DFT results

crystal & system & method & remark & d$_{TS}$(H–O) of the bond formed in the reaction [Å] & d$_{TS}$(Si–S) of the bond formed in the reaction [Å] & S–H separation at the saddle point for the bond that breaks [Å] & Si–O separation at the saddle point for the bond that breaks [Å] & lower bound on ν$_{imag}$ of the transition state [cm^-1] & zero-point correction to the TS energy referenced to the separated reactants [eV] \\
\hline
methylated a-SiO$_{2}$ slab modeling SiOCH, bearing 2.8 Si-CH$_{3}$ groups and 1.4 OH groups per nm² & reaction OH* + BuSH → SBu* + H2O (BuSH = butanethiol), 1.45 nm² supercell & r2SCAN+rVV10 & one patch of a glass that a learned potential made; the slab may have a lower form & 1.11 & 2.40 & 1.76 & 1.80 & 568 & 0.00 \\